Simulation summary

| crystal | system | method | remark | activation barrier (from the adsorbed state) [eV] | transition-state energy (relative to the separated reactants) [eV] | reverse barrier (from the adsorbed products) [eV] | overall barrier (largest rise from any state to a later one, desorption included) [eV] |
|---|---|---|---|---|---|---|---|
| α-Al2O3(0001) slab with a fluorinated surface holding 15.3 F per nm² | ligand transfer F* + SiCl4 → Cl* + SiFCl3, which hands Cl to a top Al atom (originally bonded to 3 O and 3 F), simulation cell with a 1.37 nm² cross-section parallel to the surface | RPBE//r2SCAN+rVV10 | r2SCAN+rVV10 missed its lab check on barriers; a higher saddle may lie on the way; a surface atom is also pulled from its site | 2.52 | 2.71 | 0.87 | 2.71 |